Simulation summary

Crystal & System & Method & Remark & Result \\
\hline
reaction of HCl with Al(OH)$_2$(H$_2$O)–NHAl(OH)$_2$(H$_2$O) (model compound for AlN) that cleaves the Al–N linkage in aqueous solution & reactants plus 3 explicit H2O, preformed etchant complex conc. 1 M, incoming group attaches to the metal first & DLPNO-CCSD(T)/CBS//B3LYP-D4 plus ωB97M-V/SMD solvation & this method missed its lab check; the metal has fewer neighbors than in many solids, so may react far more easily than its film; the metal may hold too few waters; ωB97M-V's barriers on metals are below measured ones; forms with a further bridge, which can be much lower, were left out & Gibbs free energy of activation ΔG‡ at 25 °C for the greatest climb from the reactants or any previously reached minimum 52.8 kJ/mol; log10 k (Eyring, per bond, k in s⁻¹, 25 °C, 1 M preassociated etchant) 3.5 \\
bare α-quartz SiO2(0001), closed by siloxane bridges & band of the N-C stretch of CH2 bonded to C and N (mixed with the N-C stretch of CH3 bonded to N; skeletal bend at Hf bonded to three N and O; 3 modes per cell) at the reacting site after the step Hf(NEtMe)4 → Hf(NEtMe)3* + NEtMe*, lateral cell size 1.4 nm² & r2SCAN+rVV10 & such values missed their lab check in r2SCAN+rVV10; the product may have lower forms & lowest harmonic frequency in the band 1175 cm⁻¹; ω$_{harm}$ (highest mode of the band) 1185 cm⁻¹ \\